Compound, Symmetry, System, Theory, Remark, Result
CoGaGe(111) slab, F-43m, without spin polarization, r²SCAN, -, surface energy σ 1.19 J/m^2
Cs₂Ga₂TaVO₉, P2₁/m, temperature: 300, "Boltzmann equation in PET-MAD, on a structure that the potential relaxed and DFT didn't", -, "wave-like tunneling fraction of κ_L at room temperature from the Boltzmann transport equation with a machine learning potential 30.61 %; proportion of heat-carrying phonon scattering due to 4-phonon interactions at room temperature (Peierls-Boltzmann equation, machine-learning force field) 18.6 %; cutoff MFP giving half of the total lattice thermal conductivity at room temperature by the BTE with a machine-learned force field 7.6 nm; a-axis lattice thermal conductivity at room temperature (BTE, machine-learned potential) 1.06 W m⁻¹ K⁻¹; lattice contribution to the thermal conductivity along b at room temperature (Boltzmann transport, ML interatomic potential) 1.34 W m⁻¹ K⁻¹; MLIP-based BTE lattice thermal conductivity along c at room temperature 1.13 W m⁻¹ K⁻¹"
tetragonal perovskite TiSnO3, P4mm, -, r²SCAN, -, static dielectric constant 57.7
AgCuGa₂Se₄(121) slab, I-4, -, r²SCAN, -, surface energy σ 0.49 J/m^2
CaGeTe2, Pm, -, r²SCAN+rVV10, -, heat of formation -0.95 eV/atom
La₂(SO₄)(SeO₃)₂, C2/c, -, r²SCAN, -, bulk elastic modulus 61 GPa
KYMg2Se4, P-3m1, temperature: 300, Boltzmann equation in r²SCAN, -, "isotropic average of the lattice thermal conductivity tensor at room temperature (Boltzmann transport, r2SCAN meta-GGA) 6.50 W m⁻¹ K⁻¹; smallest principal value of the lattice thermal conductivity tensor at room temperature calculated with the r²SCAN functional 2.51 W m⁻¹ K⁻¹; κ_ph anisotropy (most conductive over least conductive direction) at room temperature in r2SCAN 3.4; mean relative phonon linewidth at room temperature (r2SCAN) 1.1 %; off-diagonal fraction κ_OD/κ_L at room temperature (BTE, r2SCAN) 2.00 %"
Ba₂Pr₃As₄Br, R-3m, temperature: 300, Boltzmann equation in r²SCAN+rVV10, without scattering by electrons, "isotropic average of the lattice thermal conductivity tensor at room temperature (Boltzmann transport, r2SCAN meta-GGA) 3.76 W m⁻¹ K⁻¹; lattice thermal conductivity along the least conductive direction at room temperature (dispersion-corrected r2SCAN) 2.27 W m⁻¹ K⁻¹; κ_lat anisotropy (most conductive over least conductive direction) at room temperature in r2SCAN with a dispersion correction 2"
YNbO₂(SeO₃)₂, Cmce, -, r²SCAN, without LO-TO splitting, highest optical phonon frequency at Γ 951 cm^-1
mercurous tungstate (Hg₂WO₄), C2/c, -, HSE06, -, cell volume per atom 16.8 Å3/atom
HgSb₂, P-3m1, -, r²SCAN+rVV10, -, cell volume per atom 28.6 Å3/atom
MgSb₂, I4₁22, temperature: 300, r²SCAN+rVV10, -, r2SCAN BTE lattice thermal conductivity along c at room temperature 4.20 W m⁻¹ K⁻¹
Zn₄Al₁₃O₂₂(NO₂)₂F, P-1, -, r²SCAN+rVV10, -, bulk elastic modulus 164 GPa
YTiRuO6, P1, -, r²SCAN, without LO-TO splitting, highest optical phonon frequency at Γ 796 cm^-1
La₂Zn₁₇, R-3m, -, "r²SCAN, for the best-conducting or the mean polarisation", above a zero of ε1 at 1.20 eV that is too damped to count, lowest plasmon energy (best-conducting or mean polarization) 12.39 eV
Ni₃Be₂Si₂(0001) slab, R-3m, without spin polarization, r²SCAN, -, surface energy σ 1.76 J/m^2
Cu₁₂Al₁₇, I-43m, -, r²SCAN, -, majority-minus-minority spin polarisation of the current 0.00 %; ħω_p (minimum over directions) 5.46 eV; ω_p (maximum over directions) 5.46 eV; resistivity scaling figure of merit ρ_0 × λ 12.9 10⁻¹⁶ Ω m²; ρ × λ (best axis) 12.9 10⁻¹⁶ Ω m²; resistivity–mean free path product along the least favorable axis 12.9 10⁻¹⁶ Ω m²
GeN2S2O8F6, P21/c, -, rev-vdW-DF2, -, magnetic moment per atom 0.00 μB/atom
LuMoC₂, P6₃/mmc, -, PBEsol, -, mass per unit volume 10.59 g/cm3; formation energy with respect to competing phases 35 meV per atom; D(E_F) 0.49 per eV per atom
CsRbLuGaO4, I-4, (123) surface, r²SCAN, perhaps lowered by a distortion, surface energy σ 0.82 J/m^2
SrOs₃RhB₄, Pc, -, r²SCAN, the magnetic order is undecided, magnetic moment per atom 0.04 μB/atom
Li₂PtGe, F-43m, -, r²SCAN, -, heat of formation -0.66 eV/atom
Sc₂TeSe, R3m, -, r²SCAN, "only rough, in a semimetal", "principal plasma energy ratio ħω_p,mid/ħω_p,max 1"
CaAs2O6, P-31m, -, fully quasi-harmonic phonons in HSE06 (with r²SCAN's k-mesh correction), -, "average linear thermal expansion coefficient at room temperature (HSE06, full QHA) 6.1 ppm/°C"